1. cesium tetrabromopalladate(II) (space group No. 136): r2SCAN+rVV10 (remark: the crystal is unstable) energy of decomposition with release of solid Br 0.64 eV per Br atom